bare Ru(0001) surface, Cl atom (bonded to 3 Ru of the surface; one of 3 alike) of reacted PCl3 (split into P (on Ru) and 3 × Cl (on Ru)), areal coverage of 0.99 per square nanometer
functional: r2SCAN on r2SCAN+rVV10 geometries
remark: other products may be lower
ground-state Bader charge of Cl: -0.47 e
Bader charge of Cl with the core hole (hole charge included): -0.02 e
number of electrons gained by the adsorbate on core-hole formation from Bader analysis, which overestimates the charge transfer: 0.62

amorphous InGaZnO4 with a low mass density of 4.75 g cm⁻³, O atom (bonded to 2 In and 1 Zn; 3.77 Å from the defect) at an O vacancy (charge +2; the missing O was bonded to 1 In, 1 Ga and 1 Zn; nearest metals Ga at 2.1 Å, In at 2.5 Å, Zn at 2.5 Å, In at 3.3 Å and Ga at 3.4 Å)
functional: LAK on r2SCAN geometries
remark: such values missed their lab check; a learned potential made the glass
oxygen-17 quadrupolar coupling C_Q: 4.48 MHz

isolated neutral Lu–Hf atom pair, lowest unrestricted SCF solution located
functional: scalar-relativistic r2SCAN
remark: spin-contaminated, so the true ground state's may differ
excess of α over β electrons at an interatomic distance of 0.4 Å: 1
excess of α over β electrons at an interatomic distance of 0.45 Å: 1

ZrCo3B2 (P6/mmm, no. 191)
functional: r2SCAN
remark: not checked against measurements; the phonons aren't converged; the lattice has imaginary phonons at 295 K in one or more functionals
ρ₀λ product along a (constant mean free path approximation): 22.8 ×10⁻¹⁶ Ω m²
resistivity–mean free path product for transport along c, constant-λ approximation: 5.04 ×10⁻¹⁶ Ω m²
orientation-averaged ρ₀λ figure of merit in the constant-mean-free-path approximation: 10.5 ×10⁻¹⁶ Ω m²

an isolated pair of neutral Be and Ta atoms, lowest electronic state found, head-on collision, by centre-of-mass energy
functional: scalar-relativistic MP2
remark: not checked against measurements
minimum interatomic separation R_min in a collision at 300 eV: 0.575 angstrom
minimum interatomic separation R_min in a collision at 1000 eV: 0.3842 angstrom
minimum interatomic separation R_min in a collision at 3000 eV: 0.2459 angstrom

gaseous dioxane, name: 1,4-dioxane
functional: PBE0-D3(BJ)//ωB97X-D3(BJ)
vertical ionization energy: 9.05 eV
adiabatic ionization energy: 8.70 eV

gas-phase dissociative electron attachment e⁻ + TaCl4(NMe2) → TaCl4⁻ + NMe2
functional: PBE0-D3(BJ)//ωB97X-D3(BJ)
remark: not checked against measurements; a ground state's spin is unsure
thermochemical reaction threshold ΔE(0 K): 1.37 eV

the reaction CH3CH* → CH2CH* + H* on Al-terminated RuAl(100)
functional: optB88-vdW//rev-vdW-DF2
remark: not checked against measurements
ΔE of reaction with adsorbates at infinite separation: 0.13 eV

amorphous SiO2 with 4.1 OH per nm², reaction O-H* + MoCl5 → O-MoCl4* + HCl at a full inhibitor layer of CF3COOH (bound by CF3COOH + OH* → C2O2F3* + H2O; 3.4 per nm²), less one molecule per cell,, 1.45 nm² cell
functional: rev-vdW-DF2//r2SCAN+rVV10
remark: not checked against measurements; one patch of a glass that a learned potential made; the slab has a lower form
E_TS relative to the separated reactants: 0.53 eV
activation barrier relative to the adsorbed state: 1.11 eV
change in transition-state energy due to the inhibitor (inhibited − uninhibited, most favorable site on each): 0.84 eV
reaction energy to the adsorbed products, relative to the separated reactants: 0.21 eV
overall reaction energy, separated reactants to separated products: 0.09 eV

Al(CH3)3Cl(ads) → Al(CH3)3(ads) + Cl(ads) on the Rh(211) surface
functional: rev-vdW-DF2
remark: this method puts whole depositions too far uphill; a pose with a barely broken bond is lower
ΔE of reaction with adsorbates at infinite separation: -1.30 eV

amorphous gallium-zinc oxide (5:1 Ga:Zn), Zn atom (neighbours O at 1.96, 1.96, 2.02 and 2.11 Å; nearest metal Ga at 2.88 Å; 4.61 Å from the defect) at an O vacancy (charge +1; the missing O was bonded to 2 Ga and 1 Zn; nearest metals Ga at 1.5 Å, Zn at 2.3 Å, Ga at 2.4 Å, Ga at 3.0 Å and Zn at 3.5 Å)
functional: r2SCAN
remark: not checked against measurements; a learned potential made the glass; the isotropic part lacks core polarization; this form is never the stable one in HSE06
A_iso(⁶⁷Zn): 8.0 MHz
principal ⁶⁷Zn hyperfine coupling constant of smallest magnitude: 7.0 MHz
principal ⁶⁷Zn hyperfine coupling constant of intermediate magnitude: 7.7 MHz
largest-magnitude principal value of the ⁶⁷Zn hyperfine tensor: 9.2 MHz

O3 adsorbed on fluorinated bixbyite In2O3(111) with 3.4 bridging F per nm², molecular adsorbate, areal density 0.56 nm⁻²
functional: rev-vdW-DF2//r2SCAN+rVV10
remark: not checked against measurements
binding energy to the surface (negative if bound): -0.63 eV

ligand-exchange pathway from InF3 + Al(C2H5)3 to In(C2H5)F2 + Al(C2H5)2F in the gas phase
functional: PBE0-D3(BJ)//ωB97X-D3(BJ)
remark: not checked against measurements
enthalpy of reaction at 298 K: -170.8 kJ mol⁻¹

the aqueous cleavage of the Ga-N bond of Ga(OH)2(H2O)-NH2 (a cluster model of GaN) by HBr, 3 further explicit waters, etchant at 1 mol/L, its parts already together, a path on which the metal first binds the new group
functional: ωB97M-V/SMD//B3LYP-D4
remark: this method missed its lab check; the metal has fewer neighbors than in many solids, so may react far more easily than its film; the metal may hold too few waters; ωB97M-V's barriers on metals are below measured ones
gas-phase electronic energy component of the Gibbs free energy of activation at 25 °C: 15.9 kJ mol⁻¹
continuum solvation contribution to the Gibbs energy of activation at 25 °C: 31.4 kJ mol⁻¹
vibrational zero-point term in the activation Gibbs energy at T = 25 °C: -7.1 kJ mol⁻¹
thermal enthalpy term ΔH‡_therm of the Gibbs energy of activation at 25 °C: -0.5 kJ mol⁻¹
activation entropy term −TΔS‡ at 25 °C: 0.0 kJ mol⁻¹

cleavage of the Si–O bond in Si(CH3)(OH)2-OH, a molecular model of low-k organosilicate glass, by aqueous H3PO4, associative pathway, 3 additional explicit waters, etchant concentration 1 mol/L
functional: ωB97M-V/C-PCM//B3LYP-D4
remark: this method missed its lab check; in ωB97M-V/SMD it lies below a neighboring minimum, so is no barrier from that side
G(TS2) − G(separated reactants) for the Si–O bond-breaking step at 25 °C: 54.0 kJ mol⁻¹

non-crystalline HfO2 with 6.7 surface OH groups per square nanometer, reaction MoCl5 → MoCl4* + Cl* at a full inhibitor layer of butylphosphonic acid (bound by BuPO3H2 + OH* → PC4H10O3* + H2O; 3.3 per nm²), supercell area of 1.19 nm²
functional: r2SCAN+rVV10
remark: not checked against measurements; one patch of a glass that a learned potential made
reaction energy to the adsorbed products, relative to the separated reactants: -0.35 eV

interstitial H near the interface of amorphous HfO2 on amorphous SiO2, 0.7 Å into the amorphous SiO2 from interface 2, bonded to 1 O at charge +1, bonded to 1 Hf at charge -1
functional: HISS
remark: one site in one model; its depth differs with its charge; the same calculation in HSE06 missed its lab check
E(+1/-1) − E_V, with E_V of amorphous HfO2: 4.39 eV

germanium at the [1-10] tilt Σ3 (112) symmetric coincidence-site-lattice grain boundary in BCC Mo, replacing the most tightly squeezed molybdenum atom, one solute atom for every 0.73 nm²
functional: r2SCAN
remark: this method missed its lab check
energy change on moving the solute from a substitutional site in bulk Mo to the segregation site: 0.04 eV

ligand-exchange pathway from MoF5 + Si2H6 to MoHF4 + SiH3SiH2F in the gas phase
functional: PW6B95-D3(BJ)//ωB97X-D3(BJ)
remark: not checked against measurements
enthalpy of reaction at 298 K: -27.4 kJ mol⁻¹

amorphous indium-zinc oxide (1:5 In:Zn), Zn atom (bonded to 4 O; 2.69 Å from the defect) (the higher in coupling of 2 such) at interstitial H (charge -1; as H on metal; nearest metals Zn at 1.6 Å, Zn at 1.7 Å, Zn at 2.7 Å, Zn at 2.7 Å and Zn at 2.8 Å)
functional: r2SCAN
remark: such values missed their lab check; a learned potential made the glass; usually not the lowest form at this charge
⁶⁷Zn NMR quadrupolar coupling parameter C_Q: -14.5 MHz
η_Q: 0.84

Si0.5Ge0.5(100)-(2×1) precovered with 1 ML Cl (one per dimer atom), after adsorptive uptake of 6.5 O/nm², reaction O(g) → O(surface), cell area 1.23 nm²
functional: r2SCAN+rVV10
remark: this method missed its lab check on metals; a rebuilt layer, which a real surface needn't reach; one random arrangement of the alloy
mean ΔE_rxn from zero up to this coverage: -6.75 eV

clean (001)-oriented C54 TiSi2 surface, surface Ti atom (bonded to 8 Si, and to Cl of the adsorbate; 0.1 Å above the adsorbate-free surface's top heavy atom) beside intact adsorbed HfCl4, areal coverage of 0.64 per square nanometer
functional: PBEsol ΔSCF on r2SCAN+rVV10 geometries
remark: its lab check passed, but had no case like this; the thin slab distorts; the surface is metastable, as it has a lower form; partly dissociated, with a bond stretched by over 18%
ΔE_B(Ti 2p3/2) relative to the substrate line: 0.70 eV

3-layer stack of BN in Ab Bc Ab stacking, bottom-up stacking notation, uppercase anions
functional: HSE06 on r2SCAN+rVV10 geometries
remark: not checked against measurements
layer 2 character of the conduction-band minimum (bottom layer = 1): 64 %
layer 3 character of the conduction-band minimum (bottom layer = 1): 18 %

inward diffusion of B at the ferromagnetic Co(0001) surface, B coverage 2.1 × 10¹⁴ cm⁻², on-surface → subsurface (to 2.15 Å depth), lowest-energy site for each
functional: RPBE + harmonic transition-state theory on rescaled rev-vdW-DF2 geometries and vibrations
remark: not checked against measurements
log₁₀(k/s⁻¹) at 200 °C: -0.9
log₁₀(k/s⁻¹) at 300 °C: 1.5
log₁₀(k/s⁻¹) at 400 °C: 3.1